DFT results

Formula  System  Method  Remark  Lowest-formation-energy charge state across the whole amorphous In₃GaZn₂O₈ band gap [e]
oxygen vacancy near the a-Al₂O₃/a-In₃GaZn₂O₈ interface  at a depth of 1.1 Å in amorphous In₃GaZn₂O₈ from interface 1, with 1 Ga, 1 In and 1 Zn nearest neighbors  DFT (r2SCAN)  one site in one model; shallow levels aren't counted; a lower structure may be missing  2
oxygen vacancy near the a-HfO₂/a-In₃GaZn₂O₈ interface  distance to interface 1 = 4.4 Å, in a-HfO₂, Hf coordination number 3  TASK  one site in one model; shallow levels aren't counted; the defect moves or rebonds away from this site; a lower structure may be missing  2